Calculated properties

| Formula | Space group | Theory | Formation energy per atom [eV/atom] |
|---|---|---|---|
| ordered YSb₀.₅As₀.₅ | R-3m | r²SCAN+rVV10 | -1.60 |
| potassium hexachloromanganate(IV) | Fm-3m | r²SCAN+U+rVV10 | -1.64 |
| PbCo(TeO₃)₂ | P2₁ | r²SCAN+U | -1.22 |
| Na2CuF4 | I4/mmm | r2SCAN meta-GGA | -2.25 |
| Tl₂HgSb₂Te₅ | Cm | r²SCAN+rVV10 | -0.21 |
| Li3Ni2O5 | C2/m | r2SCAN meta-GGA | -1.61 |
| ThCoNi₄ | Cmmm | r2SCAN meta-GGA | -0.29 |
| W3Ir | Pm-3n | r2SCAN meta-GGA | -0.01 |
| MnTlAs | P4/nmm | r²SCAN+rVV10 | -0.29 |
| La₂Y₄O₉ | C2/m | r2SCAN meta-GGA | -3.77 |
| Sc₄CF₆ | P4₂/nmc | r2SCAN meta-GGA | -3.18 |
| Pr₄Cu₂O₇ | C2/m | r2SCAN meta-GGA | -2.86 |
| SrMnSi₂O₆ | C2/c | r²SCAN+U | -3.04 |
| UFeSi₂ | P2₁/m | DFT (PBE) | -0.47 |
| PbCuO₂ | Imma | r2SCAN meta-GGA | -0.97 |
| NiPd | P4/nmm | DFT (PBEsol) | 0.04 |